Computed values

r2SCAN predicts that hexagonal Zr3AsP2 in P6_3/mmc has a formation energy per atom of -1.48 eV/atom. r2SCAN predicts that orthorhombic UNiRuPt in Pmmm has a formation energy per atom of -0.52 eV/atom. r2SCAN predicts that BaPt5Au7 in Imm2 has a formation energy per atom of -0.23 eV/atom. r2SCAN predicts that trigonal BaSrAu2In2 in P-3m1 has a formation energy per atom of -0.68 eV/atom. r2SCAN predicts that CoMnN2 in R3m has a formation energy per atom of -0.19 eV/atom. r2SCAN gives Ca5Sn in Cmmm a formation energy per atom of -0.30 eV/atom. r2SCAN+rVV10 gives cubic Fr3Sb in Fm-3m a formation energy per atom of -0.49 eV/atom. r2SCAN predicts that tetragonal Ni2GaSi in P4/mmm has a formation energy per atom of -0.37 eV/atom.